Simulation summary

According to AMSET without the carriers' screening of phonons (r2SCAN's bands fitted to HSE06's, with spin-orbit coupling), Li₂Rh₂Se₃S (space group P3m1, trigonal) (temperature: 300, bands: hse06, carriers: holes, doping: 19) has a polar optical phonon (POP) fraction of intrinsic hole scattering at 300 K of 87 %, an intrinsic hole–polar-phonon scattering rate at 300 K of 28.1 per ps and a thermoelectric power from AMSET for 10¹⁹ holes/cm³ at 300 K of 474 uV/K.
According to AMSET without the carriers' screening of phonons (r2SCAN's bands fitted to HSE06's, with spin-orbit coupling), NaLiCo₂S₄ (space group P-3m1, trigonal) (temperature: 300, bands: hse06, carriers: holes, doping: 19) has a polar optical phonon (POP) fraction of intrinsic hole scattering at 300 K of 80 %, an intrinsic hole–polar-phonon scattering rate at 300 K of 20.2 per ps and a thermoelectric power from AMSET for 10¹⁹ holes/cm³ at 300 K of 350 uV/K.
At the AMSET (r2SCAN's bands fitted to HSE06's, with spin-orbit coupling) level, KTaWN₄ (space group I-4, tetragonal) (temperature: 300, bands: hse06, carriers: holes, doping: 19) shows a polar optical phonon (POP) fraction of intrinsic hole scattering at 300 K of 68 %, an intrinsic hole–polar-phonon scattering rate at 300 K of 47.0 per ps and a thermoelectric power from AMSET for 10¹⁹ holes/cm³ at 300 K of 338 uV/K.
According to AMSET without the carriers' screening of phonons (r2SCAN's bands fitted to HSE06's, with spin-orbit coupling), La₃InAl₂H₁₈ (space group P-3, trigonal) (temperature: 300, bands: hse06, carriers: holes, doping: 19) has a polar optical phonon (POP) fraction of intrinsic hole scattering at 300 K of 75 %, an intrinsic hole–polar-phonon scattering rate at 300 K of 22.0 per ps and a thermoelectric power from AMSET for 10¹⁹ holes/cm³ at 300 K of 424 uV/K.
According to AMSET (r2SCAN's bands fitted to HSE06's, with spin-orbit coupling), ZnBe₄S₅ (space group Cmc2₁, orthorhombic) (temperature: 300, bands: hse06, carriers: holes, doping: 19) has a polar optical phonon (POP) fraction of intrinsic hole scattering at 300 K of 82 %, an intrinsic hole–polar-phonon scattering rate at 300 K of 28.0 per ps and a thermoelectric power from AMSET for 10¹⁹ holes/cm³ at 300 K of 308 uV/K.